Within r2SCAN meta-GGA, As on Al's site in wurtzite AlN (P63mc) (net spin 0 μB at charge +2 and 1 μB at charge +1) (remark: one charge is never the lowest (negative U)) is found to have a mass-weighted displacement ΔQ between the charge states (+2/+1) of 1.44 amu^½ Å and a largest displacement of an atom between the charge states (+2/+1) of 0.22 Å.
Within r2SCAN-D4//ωB97X-D3(BJ), the gas-phase ligand exchange RhCl3 + SiH3N(CH3)2 → Rh(N(CH3)2)Cl2 + SiH3Cl (remark: not checked against measurements; a ground state's spin is unsure) is found to have a reaction enthalpy at 298 K of -105.9 kJ/mol.
Within DFT (PBEsol), K-site-substituted KTaO3 in the perovskite structure (1 Na per 8 f.u.) (stress-free, space group Pm-3m, pseudocubic axes a ≤ b ≤ c, single domain at 0 K and fixed strain) (remark: the same calculation in r2SCAN+rVV10 missed its lab check; the soft mode is very sensitive to the pseudopotentials) is found to have a mean static permittivity of 350, a static permittivity along a of 350, a static permittivity along b of 350 and a static permittivity along c of 350.
Within LAK on r2SCAN geometries, cerium-doped R3m InGaZnO4 with a dopant concentration of 1.4×10²¹ cm⁻³ (11.1% of the indium sites) (gallium and zinc occupying different crystal layers, neutral dopant superlattice, r2SCAN cell parameters of the undoped host, SOC excluded) (remark: the same calculation in HSE06 missed its lab check; dopant states pin the Fermi level, so the carrier count is an estimate) is found to have an optical effective mass along c (undoped host with as many electrons in rigid bands) of 0.350 m_e and an optical effective mass perpendicular to c (undoped host with as many electrons in rigid bands) of 0.348 m_e.
Within r2SCAN meta-GGA, F_O–Sr_Zr in monoclinic ZrO2 (#14) (charge state -1, at the O site coordinated by 3 Zr at 2.05–2.16 Å) (remark: such values missed their lab check) is found to have an initial-state O 1s binding-energy shift from the perfect crystal (one atom 2.3 Å from the defect's centre) of -0.44 eV, an initial-state O 1s binding-energy shift from the perfect crystal (one atom 2.5 Å from the defect's centre, the lower in value of 2 sorts there) of -0.65 eV, an initial-state O 1s binding-energy shift from the perfect crystal (one atom 2.5 Å from the defect's centre, the higher in value of 2 sorts there) of -0.58 eV, an initial-state O 1s binding-energy shift from the perfect crystal (one atom 2.8 Å from the defect's centre) of -0.63 eV, an initial-state O 1s binding-energy shift from the perfect crystal (one atom 3.1 Å from the defect's centre, the lower in value of 2 sorts there) of -0.53 eV and an initial-state O 1s binding-energy shift from the perfect crystal (one atom 3.1 Å from the defect's centre, the higher in value of 2 sorts there) of -0.07 eV.
Within LAK on r2SCAN geometries, an O atom (bonded to 2 Ga at 1.79 to 1.80 Å) in a-In-Ga-O (cation ratio In:Ga = 1:5) (melt-quench model no. 3, without defects) (remark: such values missed their lab check; a learned potential made the glass) is found to have a quadrupole coupling C_Q of ¹⁷O of -6.55 MHz.
An O atom (bonded to 3 In; to 4 In without the defect; 2.51 Å from the defect) at an O vacancy (charge 0; the missing O was bonded to 3 In; nearest metals In at 1.7 Å, In at 1.8 Å, In at 2.1 Å, In at 3.5 Å and In at 3.8 Å) in a-In-Zn-O (cation ratio In:Zn = 5:1) was studied in HSE06 on r2SCAN geometries (remark: such values missed their lab check; a learned potential made the glass; it may ionize in a larger cell), where its quadrupole coupling C_Q of ¹⁷O equals 3.67 MHz.
a 3-atom Zn cluster on bare NiSi(010) (Pnma setting, b the shortest axis) (lowest-energy structure found, surface reactions included) was studied in r2SCAN+rVV10 (remark: this method missed its lab check; may include a change of the surface itself; it reacts with the surface, and a lower structure may well be missing; the thin slab distorts; the surface is metastable, as it has a lower form), where its binding energy per atom against isolated adatoms (positive if bound) equals -0.03 eV, its energy per atom relative to the bulk metal equals -0.36 eV and its binding energy per atom against free atoms (positive if bound) equals 2.04 eV.